| Compound | System | Method | Remark | Result |
|---|---|---|---|---|
| amorphous In-Ga-Zn oxide (In:Ga:Zn = 10:1:1) | O atom (bonded to 3 In at 2.04 to 2.10 Å) (the higher in coupling of 2 such), defect-free, quenched sample 4 | HSE06 on r2SCAN geometries | such values missed their lab check; a learned potential made the glass | quadrupole coupling C_Q of ¹⁷O 6.89 MHz |
| a-InGaZnO (In:Ga:Zn = 5:1:6) | O atom (bonded to 1 In and 3 Zn at 1.96 to 2.17 Å), sample 2, generated by quenching, no defect introduced | r2SCAN with semicore states | such values missed their lab check; a learned potential made the glass | quadrupole coupling C_Q of ¹⁷O -1.18 MHz |
| Ga-Zn-O in the amorphous phase (Ga:Zn at. ratio 5:1) | O atom (bonded to 3 Ga and 1 Zn at 1.83 to 2.24 Å), sample 1, generated by quenching, no defect introduced | LAK on r2SCAN geometries | such values missed their lab check; a learned potential made the glass; the sign means little, as η is near 1 | quadrupole coupling C_Q of ¹⁷O 3.78 MHz |
| amorphous InGaZnO4 quenched at 270 K/ps | O atom (bonded to 1 In, 1 Ga and 2 Zn; 2.66 Å from the defect) at interstitial H (charge -1; as H on metal; nearest metals Ga at 1.6 Å, Zn at 2.5 Å, Zn at 2.8 Å, Ga at 3.1 Å and Ga at 3.2 Å) | HSE06 on r2SCAN geometries | such values missed their lab check; a learned potential made the glass; usually not the lowest form at this charge | quadrupole coupling C_Q of ¹⁷O 4.05 MHz |
| a-InGaZnO (In:Ga:Zn = 1:2:1) | O atom (bonded to 3 Ga; 3.26 Å from the defect) at an O vacancy (charge 0; the missing O was bonded to 2 Ga and 1 Zn; nearest metals Zn at 1.6 Å, Ga at 1.6 Å, Ga at 1.6 Å, Ga at 3.1 Å and Ga at 3.3 Å) | LAK on r2SCAN geometries | such values missed their lab check; a learned potential made the glass | quadrupole coupling C_Q of ¹⁷O 5.38 MHz |
| amorphous In-Ga-Zn oxide (In:Ga:Zn = 2:1:2) | O atom (bonded to 1 In, 1 Ga and 2 Zn; 2.44 Å from the defect) at interstitial H (charge -1; as H on metal; nearest metals Ga at 1.7 Å, Ga at 1.8 Å, In at 2.7 Å, Zn at 3.0 Å and Ga at 3.3 Å) | HSE06 on r2SCAN geometries | such values missed their lab check; a learned potential made the glass; usually not the lowest form at this charge | quadrupole coupling C_Q of ¹⁷O -2.59 MHz |
| amorphous Ga2O3 | O atom (bonded to 3 Ga; 3.63 Å from the defect) at an O vacancy holding one H (charge -1; as H on metal; the missing O was bonded to 3 Ga; nearest metals Ga at 1.8 Å, Ga at 1.9 Å, Ga at 2.4 Å, Ga at 3.3 Å and Ga at 3.6 Å) | DFT (r2SCAN) | such values missed their lab check; a learned potential made the glass; metals trap two of the electrons, and in HSE06 such forms are almost never as stable as charge +1 | quadrupole coupling C_Q of ¹⁷O 7.08 MHz; field-gradient asymmetry η 0.28 |
| amorphous In-Ga-Zn oxide (In:Ga:Zn = 2:1:1) | O atom (bonded to 2 In and 1 Zn; to 3 In and 1 Zn without the defect; 3.43 Å from the defect) at interstitial H (charge -1; as a hydroxyl; nearest metals Ga at 2.4 Å, In at 2.5 Å, In at 2.6 Å, Zn at 2.7 Å and In at 3.0 Å) | HSE06 on r2SCAN geometries | such values missed their lab check; a learned potential made the glass; it may ionize in a larger cell; metals trap two of the electrons, and in HSE06 such forms are almost never as stable as charge +1 | quadrupole coupling C_Q of ¹⁷O -3.35 MHz |
| a-InGaZnO (In:Ga:Zn = 1:1:4) | O atom (bonded to 3 In and 2 Zn; to 3 In and 1 Zn without the defect; 2.72 Å from the defect) at interstitial H (charge -1; as H on metal; nearest metals In at 1.8 Å, Ga at 2.4 Å, Zn at 2.6 Å, Zn at 2.7 Å and Ga at 3.3 Å) | LAK on r2SCAN geometries | such values missed their lab check; a learned potential made the glass; usually not the lowest form at this charge | quadrupole coupling C_Q of ¹⁷O 1.66 MHz |
| a-InGaZnO (In:Ga:Zn = 1:4:1) | O atom (bonded to 3 Ga; 2.84 Å from the defect) at an O vacancy holding one H (charge +1; as H on metal; the missing O was bonded to 3 Ga; nearest metals Ga at 1.8 Å, Ga at 2.0 Å, Ga at 2.1 Å, Ga at 2.8 Å and Ga at 3.4 Å) | HSE06 on r2SCAN geometries | such values missed their lab check; a learned potential made the glass | quadrupole coupling C_Q of ¹⁷O 5.90 MHz |
| In-Zn-O in the amorphous phase (In:Zn at. ratio 1:3) | O atom (bonded to 1 In and 3 Zn; 3.28 Å from the defect) at an O vacancy holding two H (charge 0; as two H on metals; the missing O was bonded to 1 In and 3 Zn; nearest metals Zn at 2.1 Å, Zn at 2.1 Å, Zn at 2.3 Å, In at 2.3 Å and Zn at 3.2 Å) | DFT (r2SCAN) | such values missed their lab check; a learned potential made the glass; the sign means little, as η is near 1 | quadrupole coupling C_Q of ¹⁷O -1.29 MHz; field-gradient asymmetry η 0.90 |
| a-InGaZnO (In:Ga:Zn = 1:1:2) | O atom (bonded to 1 In and 2 Ga at 1.82 to 2.27 Å), sample 5, generated by quenching, no defect introduced | HSE06 on r2SCAN geometries | such values missed their lab check; a learned potential made the glass | quadrupole coupling C_Q of ¹⁷O 4.24 MHz |
| In-Zn-O in the amorphous phase (In:Zn at. ratio 1:2) | O atom (bonded to 3 In and 1 Zn; 3.58 Å from the defect) at interstitial H (charge -1; as a hydroxyl; nearest metals Zn at 2.3 Å, Zn at 2.6 Å, Zn at 2.6 Å, Zn at 2.6 Å and Zn at 2.7 Å) | LAK on r2SCAN geometries | such values missed their lab check; a learned potential made the glass; it may ionize in a larger cell; metals trap two of the electrons, and in HSE06 such forms are almost never as stable as charge +1 | quadrupole coupling C_Q of ¹⁷O 1.42 MHz |
| In-Zn-O in the amorphous phase (In:Zn at. ratio 1:1) | O atom (bonded to 3 In and 1 Zn; 2.60 Å from the defect) at an O vacancy holding one H (charge +1; as H on metal; the missing O was bonded to 4 In; nearest metals In at 2.1 Å, In at 2.2 Å, In at 2.2 Å, In at 2.4 Å and Zn at 3.5 Å) | HSE06 on r2SCAN geometries | such values missed their lab check; a learned potential made the glass | quadrupole coupling C_Q of ¹⁷O 1.88 MHz |
| amorphous In-Ga-Zn oxide (In:Ga:Zn = 3:1:2) | O atom (bonded to 2 In and 1 Ga; 2.88 Å from the defect) at interstitial H (charge -1; as H on metal; nearest metals Zn at 1.7 Å, In at 1.9 Å, Ga at 2.4 Å, Zn at 3.2 Å and In at 3.3 Å) | LAK on r2SCAN geometries | such values missed their lab check; a learned potential made the glass; usually not the lowest form at this charge | quadrupole coupling C_Q of ¹⁷O 4.00 MHz |
| a-InGaZnO (In:Ga:Zn = 2:1:3) | O atom (bonded to 2 In, 1 Ga and 1 Zn; 2.81 Å from the defect) at an O vacancy holding one H (charge -1; as H on metal; the missing O was bonded to 1 In, 2 Ga and 1 Zn; nearest metals Ga at 1.3 Å, In at 1.7 Å, Zn at 2.7 Å, Ga at 3.1 Å and Zn at 3.3 Å) | DFT (r2SCAN) | such values missed their lab check; a learned potential made the glass; metals trap two of the electrons, and in HSE06 such forms are almost never as stable as charge +1 | quadrupole coupling C_Q of ¹⁷O 2.56 MHz; field-gradient asymmetry η 0.66 |